When ordered Ta<sub>0.5</sub>Nb<sub>0.5</sub>VO<sub>3</sub> (space group R3, no. 146) is calculated with PBEsol, the magnetic moment is 0.37 μB/atom.